Relaxed structures from a DFT study of interstitial O near the interface of Al2O3 on 4H-SiC(0001)

They can include metastable forms and reference structures, such as a clean host or a free molecule. Learned potentials proposed many of the starting structures, and made any amorphous part.

A periodic cell (Al50C75H4O82Si75), relaxed in HSE06:
286
Lattice="11.0974 0 0 -0.4268 11.0892 0 0.2194 0.2714 24.2736" pbc="T T T"
C 8.171 0.803 0.132
C 10.328 3.088 0.241
C 7.314 3.753 0.241
C 6.486 6.673 0.245
C 0.436 8.212 0.218
C 5.577 9.636 0.197
C 0.062 0.102 0.299
C 3.434 7.528 0.325
C 8.68 8.923 0.269
C 2.584 10.483 0.294
C 5.178 1.555 0.351
C 2.216 2.353 0.362
C 1.298 5.239 0.354
C 9.461 5.985 0.443
C 4.356 4.498 0.46
Si 6.479 0.278 0.82
Si 8.609 2.528 0.806
Si 6.896 8.416 0.808
Si 0.462 1.851 0.903
Si 7.731 5.458 0.924
Si 4.774 6.268 0.916
Si 1.705 7.018 0.879
Si 3.918 9.226 0.936
Si 0.872 9.903 0.902
Si 9.002 10.692 0.864
Si 3.493 1.09 0.987
Si 5.659 3.265 0.982
Si 2.623 4.065 1.039
Si 9.914 7.707 1.004
Si 10.712 4.747 1.062
C 6.474 0.306 2.746
C 8.608 2.527 2.745
C 6.912 8.451 2.735
C 3.476 1.071 2.838
C 0.5 1.814 2.796
C 5.631 3.267 2.85
C 7.737 5.48 2.813
C 4.754 6.259 2.806
C 1.755 6.972 2.791
C 3.896 9.218 2.809
C 0.918 9.932 2.792
C 9.03 10.679 2.766
C 2.622 4.031 2.881
C 10.727 4.75 2.896
C 9.886 7.715 2.859
Si 1.763 0.566 3.433
Si 9.878 1.311 3.409
Si 6.914 2.024 3.416
Si 9.004 4.242 3.448
Si 6.035 5.009 3.445
Si 8.165 7.215 3.426
Si 5.198 7.979 3.414
Si 2.191 8.699 3.43
Si 10.304 9.45 3.432
Si 7.324 10.172 3.393
Si 4.349 10.925 3.433
Si 3.92 2.794 3.469
Si 0.914 3.519 3.486
Si 3.05 5.772 3.451
Si 0.066 6.486 3.477
C 1.768 0.564 5.321
C 9.88 1.31 5.31
C 6.899 2.032 5.313
C 3.908 2.787 5.346
C 9.015 4.253 5.335
C 6.032 5.008 5.33
C 3.05 5.752 5.337
C 8.165 7.22 5.318
C 5.188 7.969 5.31
C 2.196 8.695 5.322
C 10.306 9.448 5.319
C 7.32 10.172 5.295
C 4.335 10.92 5.32
C 0.918 3.518 5.357
C 0.065 6.481 5.352
Si 6.47 0.31 5.937
Si 3.476 1.057 5.947
Si 8.594 2.53 5.949
Si 5.624 3.277 5.945
Si 7.741 5.497 5.948
Si 9.874 7.72 5.943
Si 6.891 8.455 5.942
Si 3.905 9.194 5.946
Si 0.917 9.927 5.946
Si 9.022 10.674 5.934
Si 0.489 1.79 5.954
Si 2.627 4.021 5.962
Si 10.727 4.752 5.962
Si 4.76 6.244 5.952
Si 1.77 6.975 5.966
C 6.457 0.307 7.818
C 3.475 1.056 7.826
C 0.493 1.788 7.834
C 8.586 2.531 7.833
C 5.623 3.281 7.828
C 2.627 4.016 7.843
C 10.729 4.749 7.841
C 7.749 5.501 7.825
C 4.759 6.239 7.836
C 1.77 6.964 7.846
C 9.876 7.72 7.818
C 6.884 8.451 7.825
C 3.899 9.19 7.837
C 0.92 9.918 7.829
C 9.018 10.673 7.817
Si 5.188 1.551 8.44
Si 10.734 11.144 8.449
Si 8.152 0.802 8.453
Si 2.204 2.288 8.463
Si 10.296 3.014 8.45
Si 7.325 3.79 8.472
Si 4.34 4.51 8.458
Si 1.34 5.237 8.476
Si 9.452 6 8.459
Si 6.471 6.724 8.471
Si 3.475 7.465 8.473
Si 0.484 8.191 8.465
Si 8.589 8.945 8.453
Si 5.608 9.676 8.476
Si 2.619 10.426 8.469
C 8.128 0.794 10.346
C 5.185 1.564 10.309
C 10.281 2.996 10.325
C 4.339 4.501 10.349
C 9.467 6.014 10.327
C 8.582 8.95 10.326
C 10.737 11.128 10.33
C 2.208 2.292 10.369
C 7.333 3.81 10.383
C 1.337 5.217 10.377
C 6.474 6.716 10.351
C 3.464 7.457 10.367
C 0.49 8.175 10.355
C 5.596 9.669 10.377
C 2.617 10.436 10.371
Si 0.484 1.773 10.911
Si 8.565 2.515 10.905
Si 5.632 3.278 10.931
Si 10.696 4.735 10.949
Si 9.007 10.667 10.914
Si 6.413 0.309 10.989
Si 3.497 1.077 10.968
Si 2.635 4.015 10.956
Si 7.794 5.556 11.042
Si 4.773 6.233 10.957
Si 1.76 6.933 10.976
Si 9.865 7.735 10.968
Si 6.883 8.434 11.006
Si 3.888 9.18 10.968
Si 0.914 9.891 10.964
H 0.509 1.726 12.386
H 4.744 6.206 12.447
O 10.577 4.657 12.528
O 9.078 10.741 12.547
O 6.189 0.372 12.62
O 3.64 1.167 12.643
O 8.444 2.453 12.566
O 5.621 3.202 12.602
O 2.79 4.026 12.635
O 1.832 6.883 12.636
O 9.75 7.906 12.619
O 6.918 8.298 12.602
O 3.775 9.275 12.614
O 0.889 9.686 12.607
O 8.001 5.72 12.668
Al 4.253 10.841 13.477
Al 4.034 2.914 13.558
Al 8.116 7.43 13.553
Al 6.909 2.351 13.749
Al 9.36 4.084 13.656
Al 1.994 8.482 13.685
Al 10.161 9.436 13.693
Al 9.567 1.04 13.759
Al 2.551 5.413 13.94
O 10.33 2.609 14.141
O 10.476 11.113 14.416
O 7.961 1.023 14.604
O 5.137 1.947 14.637
O 7.741 3.764 14.588
O 8.697 8.909 14.619
O 2.705 10.122 14.595
O 3.933 4.39 14.735
O 2.866 7.073 14.729
O 0.462 8.761 14.779
O 2.021 1.657 14.895
Al 1.086 11.035 14.879
O 1.264 4.534 14.958
O 9.766 5.222 15.027
Al 0.705 2.785 15.066
O 5.139 10.464 15.134
O 7.627 6.821 15.229
Al 7.965 5.141 15.704
Al 6.677 11.177 15.772
Al 0.129 5.475 15.967
Al 3.806 9.603 16.054
Al 4.727 1.363 16.242
Al 8.14 8.377 16.213
Al 4.433 4.382 16.422
Al 2.828 7.151 16.484
O 10.949 2.372 16.64
O 0.96 6.874 16.616
Al 0.362 8.602 16.605
O 0.569 10.659 16.621
O 6.217 4.374 16.757
O 4.52 7.996 16.81
O 2.296 8.864 16.846
O 6.39 1.371 16.881
O 7.362 10.012 16.891
O 3.443 11.106 17.001
O 4.04 2.762 17.134
O 9.69 8.41 17.161
O 8.902 5.076 17.288
O 3.241 5.525 17.266
Al 0.228 0.928 17.566
O 0.334 4.683 17.619
Al 6.836 2.938 17.67
Al 10.02 3.561 17.74
O 7.299 7.447 17.699
Al 1.909 10.422 17.854
O 8.514 2.617 18.071
Al 5.634 7.76 18.176
Al 8.7 6.518 18.319
O 1.839 1.076 18.384
Al 1.856 5.159 18.396
O 9.647 11.213 18.547
Al 3.277 2.086 18.576
O 0.563 9.078 18.617
Al 7.111 10.297 18.674
O 5.544 9.451 18.878
Al 9.889 9.09 18.994
O 10.6 2.608 19.23
O 2.349 3.531 19.189
O 6.167 3.441 19.346
O 2.696 9.946 19.336
O 4.644 1.121 19.375
Al 9.132 1.453 19.392
O 9.816 7.278 19.449
O 7.358 0.801 19.543
O 5.38 6.432 19.47
O 1.6 6.454 19.619
O 8.18 9.316 19.623
O 8.198 5.506 19.7
Al 4.301 10.423 19.663
Al 1.758 8.396 19.824
Al 6.541 5.111 19.885
Al 0.981 2.815 20.099
Al 5.926 1.983 20.384
O 3.343 8.059 20.624
Al 9.393 6.287 20.924
O 1.439 1.328 21.024
Al 4.422 6.819 21.002
O 10.192 9.701 20.981
O 9.562 1.152 21.212
O 0.664 4.156 21.191
O 4.249 2.396 21.442
O 3.293 5.411 21.357
Al 1.443 5.822 21.362
Al 8.497 9.182 21.423
O 4.484 10.273 21.428
Al 11.09 0.265 21.521
O 1.359 9.051 21.524
O 6.565 5.18 21.677
O 10.991 6.826 21.745
O 8.264 7.405 21.731
O 7.126 2.318 21.797
O 5.693 7.834 21.837
O 9.23 4.678 22.032
Al 3.022 9.26 22.049
O 7.233 10.34 21.983
Al 2.868 1.329 22.138
Al 3.707 3.914 22.238
Al 8.199 0.936 22.39
Al 7.603 3.955 22.527
Al -0.021 8.515 22.536
Al 5.719 9.553 22.5
Al 6.855 6.761 22.571
Al 10.828 4.222 22.744
O 9.359 9.165 23.142
O 2.757 10.902 23.063
O 0.433 0.398 23.157
O 2.561 2.765 23.156
O 1.249 5.255 23.211
O 3.565 8.042 23.181
O 4.758 4.675 23.324
H 5.384 1.887 23.532
H 9.72 6.299 23.628

A periodic cell (Al50C75H4O82Si75, charge +1, net moment 1 μB), relaxed in HSE06:
286
Lattice="11.0974 0 0 -0.4268 11.0892 0 0.2194 0.2714 24.2736" pbc="T T T"
C 8.167 0.806 0.129
C 10.324 3.086 0.237
C 7.311 3.763 0.231
C 6.492 6.68 0.239
C 0.433 8.21 0.217
C 5.576 9.64 0.193
C 0.061 0.099 0.293
C 5.169 1.568 0.348
C 1.284 5.238 0.346
C 3.418 7.524 0.311
C 8.68 8.925 0.268
C 2.582 10.476 0.291
C 2.205 2.343 0.358
C 4.302 4.522 0.422
C 9.46 5.988 0.44
Si 6.482 0.281 0.824
Si 8.61 2.525 0.808
Si 6.903 8.426 0.812
Si 0.452 1.843 0.909
Si 7.737 5.465 0.929
Si 4.81 6.29 0.935
Si 1.693 7.013 0.889
Si 3.931 9.235 0.947
Si 0.87 9.898 0.906
Si 9.001 10.692 0.865
Si 3.489 1.086 0.993
Si 5.695 3.25 0.985
Si 9.913 7.708 1.007
Si 2.589 4.047 1.057
Si 10.699 4.74 1.065
C 6.468 0.31 2.743
C 8.601 2.531 2.741
C 6.909 8.453 2.733
C 3.471 1.071 2.837
C 0.493 1.814 2.797
C 5.616 3.283 2.836
C 7.735 5.484 2.812
C 4.751 6.258 2.804
C 1.751 6.971 2.791
C 3.894 9.214 2.809
C 0.915 9.932 2.792
C 9.027 10.681 2.764
C 2.613 4.03 2.885
C 10.723 4.75 2.895
C 9.884 7.716 2.858
Si 1.756 0.565 3.439
Si 9.873 1.311 3.415
Si 6.913 2.024 3.415
Si 8.166 7.219 3.432
Si 5.199 7.984 3.423
Si 2.186 8.7 3.436
Si 10.301 9.451 3.437
Si 7.323 10.175 3.397
Si 4.345 10.927 3.44
Si 3.909 2.791 3.476
Si 0.903 3.518 3.495
Si 9.002 4.245 3.454
Si 6.039 5.016 3.456
Si 3.043 5.772 3.457
Si 0.06 6.487 3.482
C 1.764 0.565 5.321
C 9.875 1.312 5.309
C 6.891 2.037 5.306
C 3.905 2.788 5.346
C 9.011 4.256 5.335
C 6.029 5.01 5.33
C 3.048 5.753 5.337
C 8.162 7.223 5.318
C 5.185 7.97 5.311
C 2.193 8.696 5.322
C 10.303 9.45 5.319
C 7.316 10.175 5.293
C 4.33 10.921 5.319
C 0.913 3.519 5.359
C 0.062 6.482 5.352
Si 6.465 0.312 5.94
Si 9.872 7.722 5.948
Si 6.888 8.457 5.948
Si 9.018 10.676 5.939
Si 3.472 1.058 5.952
Si 0.484 1.792 5.959
Si 8.59 2.533 5.952
Si 5.619 3.28 5.952
Si 2.622 4.022 5.968
Si 10.723 4.754 5.969
Si 7.739 5.5 5.955
Si 4.756 6.246 5.958
Si 1.767 6.976 5.971
Si 3.901 9.195 5.952
Si 0.913 9.928 5.951
C 6.454 0.31 7.816
C 3.472 1.058 7.826
C 0.49 1.789 7.835
C 8.581 2.533 7.832
C 5.621 3.283 7.828
C 2.624 4.017 7.843
C 10.725 4.75 7.843
C 7.746 5.503 7.826
C 4.756 6.24 7.836
C 1.767 6.965 7.846
C 9.873 7.722 7.819
C 6.881 8.453 7.826
C 3.896 9.192 7.837
C 0.917 9.919 7.829
C 9.015 10.675 7.818
Si 5.185 1.553 8.443
Si 8.149 0.803 8.457
Si 2.2 2.289 8.466
Si 10.293 3.015 8.453
Si 7.323 3.793 8.476
Si 4.336 4.511 8.462
Si 1.337 5.239 8.479
Si 9.449 6.002 8.463
Si 6.469 6.726 8.475
Si 3.472 7.466 8.476
Si 0.481 8.193 8.468
Si 8.587 8.947 8.456
Si 5.605 9.677 8.479
Si 2.616 10.428 8.473
Si 10.731 11.146 8.452
C 8.126 0.796 10.347
C 5.184 1.565 10.309
C 10.279 2.998 10.326
C 4.337 4.503 10.349
C 9.465 6.015 10.329
C 8.58 8.952 10.327
C 10.735 11.129 10.33
C 2.206 2.293 10.369
C 7.331 3.812 10.383
C 1.335 5.218 10.378
C 6.472 6.718 10.352
C 3.462 7.458 10.366
C 0.489 8.177 10.356
C 5.593 9.67 10.377
C 2.615 10.438 10.371
Si 0.481 1.775 10.913
Si 8.563 2.517 10.908
Si 5.631 3.28 10.932
Si 9.005 10.669 10.916
Si 6.411 0.31 10.99
Si 3.496 1.079 10.97
Si 2.634 4.016 10.957
Si 10.694 4.737 10.952
Si 7.792 5.558 11.045
Si 4.771 6.235 10.96
Si 1.758 6.934 10.976
Si 9.863 7.736 10.97
Si 6.881 8.437 11.008
Si 3.885 9.18 10.969
Si 0.913 9.894 10.966
H 0.508 1.728 12.387
H 4.741 6.208 12.449
O 10.576 4.658 12.53
O 9.08 10.743 12.548
O 6.187 0.369 12.62
O 3.64 1.168 12.645
O 8.445 2.456 12.568
O 5.623 3.204 12.6
O 2.79 4.025 12.634
O 1.833 6.882 12.635
O 9.75 7.908 12.619
O 6.915 8.302 12.603
O 3.77 9.273 12.615
O 0.89 9.691 12.608
O 7.998 5.724 12.67
Al 4.252 10.841 13.476
Al 4.039 2.918 13.556
Al 8.115 7.433 13.553
Al 9.363 4.081 13.66
Al 2.002 8.482 13.681
Al 10.163 9.437 13.691
Al 9.57 1.039 13.762
Al 6.909 2.355 13.751
Al 2.554 5.414 13.936
O 10.334 2.607 14.144
O 10.477 11.112 14.421
O 7.963 1.025 14.604
O 5.145 1.955 14.636
O 7.744 3.765 14.591
O 8.698 8.913 14.618
O 2.71 10.123 14.598
O 3.935 4.393 14.73
O 2.871 7.075 14.725
O 0.468 8.759 14.775
O 2.024 1.653 14.902
Al 1.089 11.032 14.873
O 1.269 4.533 14.957
O 9.768 5.221 15.033
Al 0.711 2.783 15.066
O 5.136 10.478 15.141
O 7.631 6.824 15.232
Al 7.967 5.143 15.702
Al 6.682 11.178 15.771
Al 0.135 5.474 15.961
Al 3.806 9.605 16.054
Al 4.733 1.355 16.234
Al 8.147 8.377 16.209
Al 4.437 4.38 16.414
Al 2.835 7.149 16.479
O 10.953 2.37 16.644
O 0.967 6.871 16.618
Al 0.371 8.6 16.595
O 0.576 10.651 16.62
O 6.22 4.379 16.757
O 4.527 7.999 16.804
O 6.393 1.368 16.885
O 2.301 8.861 16.852
O 7.366 10.011 16.892
O 3.447 11.105 17.015
O 4.047 2.759 17.126
O 9.698 8.415 17.158
O 8.895 5.067 17.295
O 3.248 5.525 17.263
Al 0.232 0.918 17.551
O 0.333 4.682 17.616
Al 6.842 2.94 17.654
Al 10.02 3.559 17.736
O 7.31 7.449 17.703
Al 1.911 10.418 17.858
O 8.515 2.608 18.066
Al 5.643 7.763 18.16
Al 8.701 6.509 18.318
O 1.835 1.076 18.389
Al 1.859 5.156 18.38
Al 3.281 2.081 18.561
O 0.567 9.079 18.624
O 9.656 11.216 18.55
Al 7.116 10.296 18.671
O 5.551 9.446 18.883
Al 9.891 9.084 18.974
O 10.591 2.625 19.244
O 2.36 3.531 19.186
O 6.176 3.437 19.343
O 2.7 9.941 19.344
O 4.647 1.123 19.38
Al 9.139 1.456 19.387
O 9.82 7.274 19.445
O 5.39 6.427 19.458
O 7.36 0.799 19.553
O 1.609 6.447 19.617
O 8.191 9.322 19.624
O 8.198 5.506 19.712
Al 4.306 10.427 19.652
Al 1.76 8.393 19.818
Al 6.544 5.102 19.88
Al 0.989 2.806 20.081
Al 5.95 1.97 20.362
O 3.342 8.046 20.632
Al 9.4 6.288 20.916
O 1.44 1.32 21.02
Al 4.437 6.814 20.967
O 10.202 9.691 21
O 9.565 1.147 21.215
O 0.695 4.144 21.198
Al 1.447 5.823 21.347
O 3.31 5.417 21.375
Al 8.502 9.185 21.416
O 4.483 10.267 21.424
Al 11.093 0.263 21.517
O 4.242 2.385 21.458
O 1.366 9.042 21.527
O 6.55 5.175 21.688
O 10.997 6.816 21.748
O 8.271 7.406 21.73
O 7.13 2.318 21.797
O 5.685 7.828 21.843
O 9.24 4.673 22.028
Al 3.029 9.252 22.033
O 7.236 10.337 21.985
Al 2.861 1.311 22.135
Al 3.666 3.892 22.212
Al 8.202 0.934 22.382
Al 7.621 3.952 22.508
Al -0.025 8.519 22.524
Al 5.722 9.556 22.489
Al 6.863 6.764 22.559
Al 10.837 4.21 22.733
O 9.356 9.165 23.147
O 2.766 10.889 23.071
O 0.448 0.401 23.155
O 2.54 2.75 23.158
O 1.26 5.249 23.216
O 3.564 8.053 23.201
O 4.714 4.631 23.353
H 5.377 1.893 23.529
H 9.72 6.298 23.625

A periodic cell (Al50C75H4O82Si75, charge +2), relaxed in HSE06:
286
Lattice="11.0974 0 0 -0.4268 11.0892 0 0.2194 0.2714 24.2736" pbc="T T T"
C 8.168 0.805 0.125
C 10.323 3.084 0.232
C 7.309 3.759 0.229
C 6.485 6.681 0.237
C 0.426 8.208 0.213
C 5.574 9.643 0.192
C 0.057 0.102 0.278
C 5.173 1.567 0.345
C 2.207 2.352 0.346
C 1.281 5.234 0.332
C 3.41 7.545 0.304
C 8.677 8.921 0.265
C 2.57 10.487 0.277
C 4.324 4.521 0.431
C 9.457 5.984 0.439
Si 6.486 0.279 0.821
Si 8.61 2.523 0.805
Si 6.901 8.419 0.813
Si 0.459 1.845 0.907
Si 7.733 5.457 0.927
Si 4.801 6.278 0.935
Si 1.697 7.012 0.889
Si 0.873 9.889 0.906
Si 9 10.685 0.867
Si 3.497 1.089 0.992
Si 5.68 3.258 0.981
Si 9.911 7.7 1.007
Si 3.937 9.237 0.952
Si 2.616 4.051 1.055
Si 10.699 4.732 1.063
C 6.468 0.311 2.741
C 8.601 2.531 2.739
C 6.907 8.455 2.734
C 3.471 1.071 2.835
C 0.494 1.814 2.794
C 5.618 3.28 2.838
C 7.732 5.484 2.81
C 4.748 6.264 2.806
C 1.75 6.97 2.789
C 3.891 9.217 2.81
C 0.913 9.933 2.787
C 9.027 10.681 2.763
C 2.613 4.031 2.883
C 10.722 4.75 2.893
C 9.882 7.715 2.857
Si 1.757 0.565 3.439
Si 9.874 1.311 3.414
Si 6.914 2.024 3.417
Si 8.164 7.217 3.433
Si 5.201 7.983 3.428
Si 2.187 8.699 3.436
Si 10.3 9.449 3.438
Si 7.324 10.174 3.399
Si 4.349 10.928 3.442
Si 3.915 2.791 3.479
Si 0.905 3.517 3.495
Si 9.001 4.242 3.454
Si 6.039 5.013 3.457
Si 3.045 5.772 3.462
Si 0.059 6.484 3.482
C 1.763 0.565 5.32
C 9.874 1.313 5.308
C 6.891 2.038 5.306
C 3.903 2.789 5.347
C 9.01 4.257 5.333
C 6.027 5.011 5.331
C 3.046 5.753 5.339
C 8.161 7.223 5.317
C 5.184 7.971 5.313
C 2.191 8.697 5.32
C 10.301 9.451 5.318
C 7.316 10.176 5.293
C 4.33 10.922 5.319
C 0.913 3.52 5.358
C 0.06 6.482 5.351
Si 6.464 0.314 5.943
Si 9.869 7.724 5.95
Si 9.017 10.678 5.94
Si 3.469 1.059 5.955
Si 0.482 1.794 5.961
Si 8.588 2.535 5.955
Si 5.617 3.281 5.955
Si 2.62 4.024 5.972
Si 10.721 4.756 5.97
Si 7.737 5.502 5.957
Si 4.753 6.248 5.963
Si 1.764 6.977 5.974
Si 6.886 8.459 5.951
Si 3.897 9.196 5.955
Si 0.91 9.93 5.954
C 6.454 0.31 7.816
C 3.471 1.057 7.826
C 0.489 1.789 7.835
C 8.581 2.534 7.832
C 5.62 3.283 7.829
C 2.623 4.017 7.845
C 10.725 4.75 7.842
C 7.745 5.503 7.826
C 4.755 6.241 7.838
C 1.766 6.965 7.847
C 9.872 7.723 7.818
C 6.882 8.454 7.826
C 3.895 9.192 7.837
C 0.917 9.919 7.829
C 9.015 10.675 7.817
Si 5.182 1.554 8.448
Si 8.148 0.805 8.461
Si 2.198 2.291 8.472
Si 10.291 3.018 8.457
Si 7.32 3.795 8.481
Si 4.334 4.513 8.468
Si 1.335 5.241 8.485
Si 9.447 6.005 8.467
Si 6.465 6.728 8.479
Si 3.469 7.467 8.481
Si 0.479 8.195 8.473
Si 8.585 8.95 8.46
Si 5.602 9.679 8.482
Si 2.614 10.429 8.478
Si 10.73 11.148 8.457
C 8.125 0.797 10.347
C 5.183 1.565 10.31
C 10.278 2.998 10.326
C 9.462 6.017 10.328
C 8.579 8.953 10.327
C 10.736 11.13 10.331
C 2.206 2.293 10.37
C 7.329 3.814 10.384
C 4.336 4.503 10.352
C 1.333 5.218 10.379
C 6.47 6.72 10.352
C 3.461 7.458 10.367
C 0.488 8.177 10.356
C 5.592 9.671 10.374
C 2.615 10.438 10.371
Si 0.483 1.774 10.919
Si 8.564 2.517 10.915
Si 5.631 3.279 10.941
Si 9.007 10.669 10.923
Si 6.413 0.308 10.996
Si 3.497 1.077 10.977
Si 2.633 4.015 10.965
Si 10.693 4.735 10.957
Si 4.771 6.234 10.967
Si 1.757 6.933 10.983
Si 9.864 7.735 10.976
Si 6.883 8.437 11.012
Si 3.887 9.179 10.975
Si 0.914 9.891 10.973
Si 7.791 5.559 11.051
H 0.51 1.729 12.392
O 10.568 4.66 12.532
H 4.744 6.21 12.455
O 6.186 0.365 12.62
O 3.64 1.164 12.647
O 8.443 2.458 12.569
O 5.62 3.202 12.604
O 2.787 4.023 12.637
O 1.831 6.882 12.637
O 9.748 7.908 12.621
O 6.913 8.306 12.604
O 3.776 9.273 12.616
O 0.892 9.685 12.61
O 9.08 10.744 12.551
O 7.99 5.732 12.67
Al 4.254 10.838 13.483
Al 4.032 2.912 13.567
Al 8.111 7.436 13.559
Al 9.367 4.076 13.671
Al 1.996 8.476 13.692
Al 10.168 9.432 13.702
Al 9.574 1.035 13.771
Al 6.91 2.357 13.76
Al 2.555 5.411 13.945
O 10.34 2.604 14.142
O 10.487 11.11 14.419
O 7.965 1.024 14.605
O 5.148 1.95 14.637
O 7.746 3.765 14.592
O 8.697 8.915 14.619
O 2.709 10.122 14.6
O 3.936 4.39 14.732
O 2.871 7.074 14.727
O 0.465 8.745 14.778
O 2.036 1.665 14.895
Al 1.099 11.045 14.878
O 1.267 4.536 14.958
O 9.767 5.223 15.034
Al 0.715 2.786 15.069
O 5.138 10.476 15.143
O 7.628 6.825 15.234
Al 7.961 5.144 15.707
Al 6.685 11.175 15.772
Al 0.134 5.477 15.963
Al 3.809 9.604 16.058
Al 4.738 1.353 16.237
Al 8.146 8.376 16.21
Al 4.443 4.381 16.415
Al 2.84 7.149 16.481
O 10.956 2.367 16.641
O 0.973 6.868 16.625
Al 0.375 8.596 16.598
O 0.582 10.657 16.618
O 6.227 4.381 16.752
O 4.53 8.001 16.803
O 6.398 1.365 16.886
O 2.303 8.861 16.855
O 7.369 10.009 16.894
O 3.45 11.105 17.018
O 4.054 2.76 17.125
O 9.7 8.409 17.157
O 8.896 5.065 17.295
O 3.255 5.525 17.262
Al 0.235 0.919 17.554
Al 6.848 2.94 17.649
O 0.333 4.679 17.613
Al 10.021 3.556 17.733
O 7.314 7.45 17.704
Al 1.912 10.42 17.859
O 8.52 2.602 18.062
Al 5.646 7.763 18.157
Al 8.708 6.51 18.316
O 1.838 1.079 18.393
Al 1.859 5.158 18.369
Al 3.284 2.086 18.557
O 0.565 9.082 18.621
O 9.663 11.208 18.555
Al 7.114 10.296 18.67
O 5.551 9.446 18.886
Al 9.888 9.085 18.963
O 10.594 2.619 19.241
O 2.362 3.533 19.181
O 6.183 3.436 19.337
O 2.698 9.942 19.348
O 4.647 1.125 19.382
Al 9.142 1.453 19.383
O 9.82 7.28 19.449
O 5.393 6.425 19.451
O 7.363 0.798 19.556
O 1.602 6.45 19.605
O 8.193 9.325 19.624
Al 4.305 10.43 19.646
O 8.204 5.505 19.709
Al 1.758 8.389 19.808
Al 6.549 5.101 19.869
Al 0.994 2.804 20.074
Al 5.958 1.969 20.354
O 3.338 8.04 20.627
Al 9.395 6.287 20.913
O 1.445 1.321 21.026
Al 4.434 6.804 20.953
O 10.202 9.683 21.016
O 9.569 1.143 21.215
O 0.693 4.141 21.195
Al 1.447 5.819 21.325
O 3.299 5.413 21.351
Al 8.495 9.18 21.411
O 4.475 10.27 21.424
Al 11.098 0.261 21.507
O 4.252 2.391 21.458
O 1.364 9.038 21.524
O 6.552 5.17 21.677
O 8.266 7.403 21.733
O 7.131 2.314 21.797
O 10.996 6.805 21.752
O 5.674 7.824 21.842
O 9.236 4.67 22.03
Al 3.028 9.248 22.014
O 7.232 10.332 21.987
Al 2.88 1.323 22.12
Al 3.689 3.907 22.209
Al 8.201 0.93 22.37
Al 7.615 3.949 22.502
Al -0.035 8.517 22.504
Al 5.716 9.551 22.482
Al 6.852 6.756 22.552
Al 10.832 4.208 22.721
O 2.756 10.896 23.075
O 0.433 0.401 23.156
O 2.551 2.756 23.159
O 1.26 5.247 23.218
O 3.559 8.067 23.202
O 9.348 9.158 23.153
O 4.712 4.681 23.334
H 5.378 1.896 23.525
H 9.716 6.295 23.623
